Calculated properties

| Crystal | Space group | System | Method | Remark | Result |
|---|---|---|---|---|---|
| antiparallel bilayer of CdI₂-type ZnBr₂ on HfSe₂ with AbC BaC stacking | - | sites lettered from the bottom, anions in capitals, strained to a common lattice | HSE06-D3(BJ) on r2SCAN+rVV10 geometries | not checked against measurements; sensitive to the layer spacing, which this method didn't relax | E − E(AbC AcB) 10.72 meV per unit cell |
| combined attack of HF and H₃O⁺ in water that cleaves the Mo–N bond of the oxidized molybdenum nitride surface model MoO₂(OH)-NHMoO₂OH | - | 3 further explicit waters, etchant at 1 mol/L, its parts already together, a path on which the metal first binds the new group | PBE0-D3(BJ)/SMD//B3LYP-D4 | this method missed its lab check; the metal has fewer neighbors than in many solids, so may react far more easily than its film; the metal may hold too few waters; ωB97M-V's barriers on metals are below measured ones; forms with a further bridge, which can be much lower, were left out | Δ‡G at 25 °C (greatest increase from the reactants or any preceding local minimum) 28.8 kJ mol⁻¹; log10 of the Eyring rate constant per bond (s⁻¹) at 25 °C and 1 M preassociated etchant 7.8 |
| CH₂OH/Ru(0001) (methylcyclopentadienyl precoverage 1.9 nm⁻²) | - | 1.59 nm² cell | RPBE//rev-vdW-DF2 | the same calculation in rev-vdW-DF2 missed its lab check on clean surfaces; the clean surface's cell may differ in width | coverage-induced change in adsorption energy from the clean surface (positive if weaker) 0.18 eV |
| the aqueous cleavage of the Si-O bond of Si(OH)3-OSi(CH3)3 (a cluster model of a silylated oxide or low-k film) by OH⁻ | - | 3 further explicit waters, etchant at 1 mol/L, associative path | r2SCAN-D4/SMD//B3LYP-D4 | this method missed its lab check | ΔGRC relative to isolated reactants (T = 25 °C) -14.6 kJ mol⁻¹; activation free energy from the separated reactants to the first transition state (Si–O bond formation) at 25 °C 37.3 kJ mol⁻¹; ΔGIM relative to the sum of the isolated reactants (adduct intermediate, T = 25 °C) 25.9 kJ mol⁻¹; free energy of the second transition state (Si–O bond breaking) relative to the isolated reactants at 25 °C 36.6 kJ mol⁻¹; free energy of the product complex with respect to the isolated reactants at 25 °C -6.7 kJ mol⁻¹ |
| antipolar orthorhombic (Pbca) HfO2 with S on 3.12% of the anion sites | - | stress-free, Hf32O62S2 cell | DFT-PBEsol | not checked against measurements | relative energy (polar Pca2_1 phase = 0) -23.6 meV per formula unit |
| bare (100)-oriented copper surface | - | C atom (in CH3; bonded to 3 H, and to 2 Cu of the surface) of the adsorbed product of the step AlMe3 → AlMe2* + Me*, coverage 0.99 per nm² | r2SCAN ΔSCF on r2SCAN+rVV10 geometries | not checked against measurements; the product may have lower forms | C 1s CLS (reference: C bonded to 3 H and Al in TMAl gas, WF of the adsorbate-free surface added) -1.57 eV; initial-state part of the C 1s shift (relative to C bonded to 3 H and Al in gaseous AlMe3, after adding the adsorbate-free surface's work function) 1.63 eV; final-state (screening) part of the C 1s shift (relative to C bonded to 3 H and Al in gaseous AlMe3, after adding the adsorbate-free surface's work function) -3.20 eV |
| AlN (aluminum nitride) | - | vacancy–silicon defect pair (Va_N–Si_Al), net spin 1 μB at charge +1 and 0 μB at charge 0 | r2SCAN + one-dimensional multiphonon theory with HSE06 coupling | other routes probably dominate; depends on where the coupling is taken; such values missed their lab check badly, and real capture can be far faster | direct multiphonon-emission cross section for conduction-band electron capture at room temperature, q = +1 7.6e-18 cm² |
| PH₃/α-Al₂O₃(11̄02) adsorption system, bare surface | - | coverage 0.82 per nm², intact | r2SCAN+rVV10 | not checked against measurements | adsorbate binding energy Eb (more negative = stronger binding) -0.89 eV |
| 4H-silicon carbide | - | iridium replacing silicon, 4H polytype, charge -1, spin 1, on the hexagonal site of Si, about Cs symmetry, nucleus: Ir with 4 C at 2.01 to 2.08 Å, part of the defect and with the most spin | DD-PBE0 on HSE06 geometries | transition-metal guests' couplings missed their lab check; the ground state is unsure; the orbital term is left out, and may be large; the isotropic part lacks core polarization | anisotropic ¹⁹³Ir hyperfine constant b (A∥ = a + 2b) -12.7 MHz |
| gallium zinc oxide (amorphous, 5 Ga per 1 Zn) | - | O atom (neighbours Ga at 1.83 Å (which has 4 O), Ga at 1.92 Å (4 O), Zn at 1.98 Å (4 O); 2.48 Å from the defect) at an O vacancy holding one H (charge +1; as H on metal; the missing O was bonded to 3 Ga; nearest metals Ga at 1.8 Å, Ga at 2.3 Å, Ga at 3.1 Å, Zn at 3.1 Å and Ga at 3.5 Å) | DFT-r2SCAN | not checked against measurements; a learned potential made the glass; without the cell's charged background, about 0.2 eV higher per unit of positive charge; with the core hole its sign may differ | initial-state contribution to the O 1s binding energy shift from the average over O atoms in the defect-free film 0.27 eV; initial-state O 1s core-level binding energy shift relative to the same atom in the defect-free structure 0.59 eV |
| Ti2AlC | P63/mmc | interstitial Na | DFT-r2SCAN | not checked against measurements; a structure wasn't relaxed in its final electronic state; it pushes an atom of Al off its site | solution energy of Na relative to bulk Na 3.49 eV |
| second transition-state structure of H₂PO₄⁻-induced Si-O bond rupture in aqueous Si(CH₃)₂(OH)-OSiH₃ (low-k OSG cluster) | - | 3 further explicit waters, etchant at 1 mol/L, associative path; at this point: H transfer | ωB97M-V/SMD//B3LYP-D4 | - | Wiberg index of the scissile Si–O bond to the leaving group 0.50; IAO charge on the central Si atom 1.65 e; leaving O atom charge (IAO) -1.02 e |